Simulation summary

We ran PBEsol on a freestanding sheet of WMoS₄ and found that its CBM depth below vacuum is 4.05 eV.

When a sheet of BiSbCl6 is calculated with r2SCAN, the CBM depth below vacuum is 4.14 eV.

When a freestanding sheet of NaSbSeTe (uniaxially strained by +1.2% along a shortest lattice vector) is calculated with RPBE, the CBM depth below vacuum is 4.32 eV.

When a freestanding sheet of molybdenum diselenide is calculated with HSE06@PBE, the CBM depth below vacuum is 3.54 eV.

We ran AM05 on a freestanding sheet of platinum ditelluride and found that its CBM depth below vacuum is 3.94 eV.

When a freestanding sheet of V₂MoO₈ is calculated with PBEsol (remark: doubtful), the CBM depth below vacuum is 7.17 eV.

We ran PBEsol on a sheet of BP and found that its CBM depth below vacuum is 4.30 eV.

When a freestanding sheet of PbTiBr₆ (uniaxially strained by +0.8% along a shortest lattice vector) is calculated with PBE, the CBM depth below vacuum is 5.08 eV.